First-principles data

* clean Cu(110) surface after uptake of 8.4 Br atoms/nm², 0.72 nm² surface cell: r²SCAN+rVV10 (remark: from a provisional projection) initial-state average ICOHP of the back bonds to Cu left unbroken, for surface Cu that gains 1 added Br neighbors -0.93 eV, bond-averaged ICOHP for intact back bonds from surface Cu with 1 added Br to neighboring Cu, after modification -0.80 eV